crystal, case, theory, remark, result
interstitial H near the interface of nitrided SiO2 on 4H-SiC(11-20), "6.8 Å into the 4H-SiC from interface 2, bonded to 1 C at charge +1, bonded to 4 Si at charge -1", r2SCAN, one site in one model; the same calculation in HSE06 missed its lab check, defect effective U parameter centered on charge state 0 -1.09 eV
near-interfacial O_i defect in a SiO₂/Si₃N₄ stack, "1.9 Å into the amorphous SiO2 from interface 1, bonded to 2 Si at charge +2, bonded to 2 Si at charge -2", HISS, one site in one model; includes a wider rearrangement of the stack; the defect moves or rebonds away from this site; the same calculation in HSE06 missed its lab check, defect effective U parameter centered on charge state -1 -2.28 eV
interstitial O₂ in low-density a-InGaZnO₄ (5.24 g/cm³), "at a site beside a void where it rests at charge 0 as a triplet O2 molecule, with O bonded to no metal, and O bonded to no metal", DD-PBE0, "a learned potential made the glass; not checked against measurements, and a related check on crystals missed; one site in one model", effective two-electron correlation energy (U_eff) -0.12 eV
interstitial O in amorphous In-Zn oxide (In:Zn = 1:3), "at a site where it rests at charge 0 as a peroxide ion, with O bonded to Zn at 2.08 Å, In at 2.27 Å, and O bonded to Zn at 2.02 Å, Zn at 2.02 Å, Zn at 2.05 Å", DD-PBE0, "a learned potential made the glass; not checked against measurements, and a related check on crystals missed; a single hole may be bound too weakly; one site in one model; includes a lasting rearrangement of the glass", effective two-electron correlation energy (U_eff) -1.08 eV
N_O defect in a-In-Ga-Zn-O with a cation ratio of In:Ga:Zn = 1:4:1, "at an O site originally bonded to Ga at 1.81 Å, Ga at 1.87 Å, Zn at 1.94 Å", HSE06, "a learned potential made the glass; not checked against measurements, and a related check on crystals missed; a single hole may be bound too weakly; one site in one model", effective two-electron correlation energy (U_eff) 0.14 eV
O-vacancy defect near the interface of an amorphous Al₂O₃ film on amorphous InGa₃Zn₂O₈, "5.0 Å into the amorphous InGa3Zn2O8 from interface 1, at a site bonded to 2 Ga + 2 Zn", TASK, one site in one model; includes a wider rearrangement of the stack; not converged with the cell's size; a lower structure may be missing; the same calculation in HSE06 missed its lab check, defect effective U parameter centered on charge state +1 -0.61 eV
O-vacancy defect near the interface of an amorphous Al₂O₃ film on amorphous InGaZn₄O₇, "5.0 Å into the amorphous InGaZn4O7 from interface 1, at a site bonded to 1 Ga + 3 Zn", HISS, one site in one model; includes a wider rearrangement of the stack; a lower structure may be missing; the same calculation in HSE06 missed its lab check, defect effective U parameter centered on charge state +1 -1.45 eV
interstitial hydrogen close to the interface of a HfO₂/SiO₂ bilayer on (001)-oriented Si₀.₇₅Ge₀.₂₅ biaxially strained to the Si lattice constant, "0.7 Å into the amorphous SiO2 from interface 4, the lower (001) face of Si0.75Ge0.25 against SiO2, bonded to 1 O at charge +1, bonded to 1 Si at charge -1", TASK, one site in one model; the defect moves or rebonds away from this site; not converged with the cell's size; its depth differs with its charge; the same calculation in HSE06 missed its lab check, defect effective U parameter centered on charge state 0 -1.70 eV
O at an interstitial site in amorphous In-Ga-Zn oxide (In:Ga:Zn = 4:1:1 at. ratio), "at a site where it rests at charge 0 as a peroxide ion, with O bonded to In at 2.21 Å, In at 2.24 Å, and O bonded to In at 2.16 Å, In at 2.19 Å, In at 2.36 Å", HSE06, "a learned potential made the glass; not checked against measurements, and a related check on crystals missed; a single hole may be bound too weakly; one site in one model; includes a lasting rearrangement of the glass", effective two-electron correlation energy (U_eff) -0.80 eV
N_O defect in a-In-Ga-Zn-O with a cation ratio of In:Ga:Zn = 5:1:6, "at an O site originally bonded to Ga at 1.83 Å, Zn at 1.90 Å, In at 2.20 Å", HSE06, "a learned potential made the glass; not checked against measurements, and a related check on crystals missed; a single hole may be bound too weakly; one site in one model", effective two-electron correlation energy (U_eff) 0.07 eV
N on O's site in amorphous In-Ga-Zn oxide (In:Ga:Zn = 1:2:1), "at an O site originally bonded to Ga at 1.85 Å, Zn at 1.94 Å, In at 2.27 Å", r2SCAN, "a learned potential made the glass; not checked against measurements, and a related check on crystals missed; a single hole may be bound too weakly; one site in one model", effective two-electron correlation energy (U_eff) 1.14 eV
interstitial H atom in the vicinity of the a-SiO₂/a-InGaZnO₄ interface, "0.3 Å into the amorphous SiO2 from interface 2, bonded to 1 O at charge +1, bonded to 1 In + 1 Zn at charge -1", HISS, "one site in one model; the H stays a proton, with its electrons on the stack's own atoms; a charge may be bound only by the small cell; its depth differs with its charge; the same calculation in HSE06 missed its lab check", defect effective U parameter centered on charge state 0 -0.40 eV
O at an interstitial site in amorphous In-Ga-Zn oxide (In:Ga:Zn = 3:1:1 at. ratio), "at a site where it rests at charge 0 as a peroxide ion, with O bonded to Ga at 1.89 Å, In at 2.23 Å, and O bonded to Zn at 2.03 Å, In at 2.24 Å", DD-PBE0, "a learned potential made the glass; not checked against measurements, and a related check on crystals missed; a single hole may be bound too weakly; one site in one model", effective two-electron correlation energy (U_eff) -1.29 eV
interstitial O₂ in amorphous In-Ga-O (In:Ga = 1:2), "at a site beside a void where it rests at charge 0 as a triplet O2 molecule, with O bonded to no metal, and O bonded to no metal", DD-PBE0, "a learned potential made the glass; not checked against measurements, and a related check on crystals missed; one site in one model", effective two-electron correlation energy (U_eff) 0.88 eV
interstitial O atom in the vicinity of the a-HfO₂/a-InGaZnO₄ interface, "1.8 Å into the amorphous HfO2 from interface 1, bonded to 3 Hf at charge +2, bonded to 1 Ga + 2 Hf + 1 In at charge -2", TASK, one site in one model; the defect moves or rebonds away from this site; the same calculation in HSE06 missed its lab check, defect effective U parameter centered on charge state 0 2.10 eV
an O dangling bond (backed by two Hf) near the interface of amorphous HfO2 on monolayer MoS2, 1.2 Å into the amorphous HfO2 from interface 1, TASK, one site in one model; the same calculation in HSE06 missed its lab check, defect effective U parameter centered on charge state 0 -0.19 eV
"an As dangling bond (backed by one Al, one Ga and one In) near the interface of Al2O3 on As-terminated In0.5Ga0.5As(001)", "1.1 Å into the In0.5Ga0.5As from interface 1, the upper As-terminated (001) face of In0.5Ga0.5As against Al2O3", r2SCAN, one site in one model; the same calculation in HSE06 failed its lab check on Si and SiC, defect effective U parameter centered on charge state 0 0.13 eV
an interstitial O2 molecule in amorphous In-Ga-Zn oxide (In:Ga:Zn = 2:1:3), "at a site beside a void where it rests at charge 0 as a triplet O2 molecule, with O bonded to Zn at 2.15 Å, and O bonded to no metal", HSE06 (relaxed in HSE06), "a learned potential made the glass; not checked against measurements, and a related check on crystals missed; one site in one model", effective two-electron correlation energy (U_eff) 0.69 eV
nitrogen substituting for oxygen in amorphous indium zinc oxide with In:Zn = 1:5, "at an O site originally bonded to Zn at 1.93 Å, Zn at 1.99 Å, Zn at 2.04 Å, Zn at 2.07 Å", HISS, "a learned potential made the glass; not checked against measurements, and a related check on crystals missed; a single hole may be bound too weakly; one site in one model", effective two-electron correlation energy (U_eff) -0.40 eV
O₂_i molecule in a-In-Ga-Zn-O at an In:Ga:Zn atomic ratio of 2:1:1, "at a site beside a void where it rests at charge 0 as a triplet O2 molecule, with O bonded to In at 2.54 Å, In at 2.57 Å, and O bonded to no metal", HSE06 (relaxed in HSE06), "a learned potential made the glass; not checked against measurements, and a related check on crystals missed; one site in one model; includes a lasting rearrangement of the glass", effective two-electron correlation energy (U_eff) 0.24 eV
O₂_i molecule in a-In-Ga-Zn-O at an In:Ga:Zn atomic ratio of 2:1:2, "at a site beside a void where it rests at charge 0 as a triplet O2 molecule, with O bonded to no metal, and O bonded to Zn at 2.32 Å", HSE06, "a learned potential made the glass; not checked against measurements, and a related check on crystals missed; one site in one model; includes a lasting rearrangement of the glass", effective two-electron correlation energy (U_eff) 0.11 eV
N on O's site in amorphous In-Ga-Zn oxide (In:Ga:Zn = 2:3:1), "at an O site originally bonded to Ga at 1.87 Å, Ga at 2.04 Å, In at 2.26 Å, In at 2.41 Å", DD-PBE0, "a learned potential made the glass; not checked against measurements, and a related check on crystals missed; a single hole may be bound too weakly; one site in one model; may include the glass's own relaxation", effective two-electron correlation energy (U_eff) 0.06 eV
interstitial O atom in the vicinity of the a-Al₂O₃/a-InGaZnO₄ interface, "2.3 Å into the amorphous Al2O3 from interface 1, bonded to 1 Al + 1 In + 1 O at charge +1, bonded to 2 Al + 1 In at charge -2", HSE06, one site in one model; includes a wider rearrangement of the stack; the defect moves or rebonds away from this site; not converged with the cell's size; this method missed its lab check, defect effective U parameter centered on charge state 0 0.70 eV; defect effective U parameter centered on charge state -1 -0.34 eV
interstitial O in non-crystalline In₂O₃, "at a site where it rests at charge 0 as a peroxide ion, with O bonded to In at 2.13 Å, and O bonded to In at 2.11 Å, In at 2.17 Å", DD-PBE0, "a learned potential made the glass; not checked against measurements, and a related check on crystals missed; a single hole may be bound too weakly; one site in one model; includes a lasting rearrangement of the glass", effective two-electron correlation energy (U_eff) -0.69 eV